compound & space group & system & theory & remark & result \\
\hline
Al5 In1 P6 & No. 8 & (0 1 0) facet, 17.6 Å thick layer & hybrid DFT (HSE06) & - & EA 4.29 eV \\
Mg3 Sn1 & No. 194 & neutral Sn$_{\mathrm{Mg}}$ center, supercell of 24 atoms & DFT (r2SCAN) & - & N(E) within ~0.4 eV of E$_F$ 0.366 states/eV per atom \\
C5 Hf3 Nb2 & No. 12 & neutral Hf$_{\mathrm{Nb}}$ center, supercell of 30 atoms & DFT (r2SCAN) & - & mean outward relaxation of the nearest neighbours around the defect 0.024 Å; max. displacement of host atoms 0.024 Å \\
C15 ZrZn$_2$ & No. 227 & Mo$_{\mathrm{Zr}}$ center, substituted fraction x = 1/8 & DFT (PBE) & doubtful & N(E) within ~0.4 eV of E$_F$ 0.834 states/eV per atom \\